Calculated properties

transition-state theory on r²SCAN+rVV10 run on otherwise H-covered Si(001)-2×1, reaction SiH3Cl(g) → SiH2Cl* + H* (dissociative adsorption) at the two atoms of one dimer (bare Ge and bare Ge), 2.36 nm² cell (remark: this method missed its lab check on barriers) finished: common logarithm of the rate constant in s⁻¹ for the adsorbed reactant to cross the barrier at 800 °C = 10.7, common logarithm of the rate constant in s⁻¹ for the adsorbed reactant to cross the barrier at 1000 °C = 10.9